compound & case & method & remark & E$_{f}$ at the most stable site (q = +2) [eV] & E$_{f}$ at the most stable site (q = 0) [eV] \\
\hline
an O vacancy in amorphous InGaZnO4 (cooled at 270 K/ps) & 168-atom sample no. 4, Fermi level at the conduction band minimum, against ½O2 & HSE06 & a learned potential made the glass; not checked against measurements & 1.74 & 2.61 \\